Simulation summary

When a niobium-for-zirconium substitution in polar orthorhombic ZrO₂ is calculated with DFT (r2SCAN), the nearest-neighbor Nb-O distance (charge state -1) is 2.11 angstrom and the distance of the Nb atom from the lattice site, charge -1 is 0.05 angstrom.